First-principles data

Au2CdSnSeSTe2 [Cm]; GGA-PBEsol; enthalpy of formation -0.14 eV per atom
Sr2Ca2Mg2AsP3 [Cm], +1.5% shear strain between [001] and [010]; r²SCAN; strain energy 0.714 meV/atom; shear stress component 0.604 GPa
Ga3BP4 [R3m]; AM05 (remark: doubtful: it includes the strain energy of another functional's geometry); enthalpy of formation -0.23 eV per atom
HfTaO4 [I4_1md]; GGA-PBEsol; DOS within ~0.4 eV of EF 0.462 states/eV per atom
MgLaAgAu [R3m]; r2SCAN+SOC; enthalpy of formation -0.55 eV per atom
CaLa2SnO6 [R3]; GGA-PBEsol; bulk modulus K 106 GPa
Rb2AgNbO4 [I-4]; GGA-PBEsol; enthalpy of formation -1.84 eV per atom
Pd3Sn4 [C2/m]; SG4; enthalpy of formation -0.56 eV per atom
InSe [C2/m], ε_biax = +1.5% in the (100) plane, all other strains zero; optB88-vdW (remark: doubtful: it relaxed to a cell whose proportions differ from the given one's by over 8%); strain energy 2.481 meV/atom; average in-plane normal stress (+ tensile, − compressive) 0.972 GPa
Cu2CdSiSSe3 [Cm], +1.6% axial strain in the [100] direction; optB88-vdW+U; strain energy 1.090 meV/atom; uniaxial stress (+ tensile, − compressive) 1.002 GPa
SrSnO3 [Cmcm], -1.6% axial strain in the [100] direction; GGA-PBEsol; strain energy 3.145 meV/atom; uniaxial stress (+ tensile, − compressive) -4.822 GPa
CaScP [P4/nmm]; HSE; DOS within ~0.2 eV of EF 0.256 states/eV per atom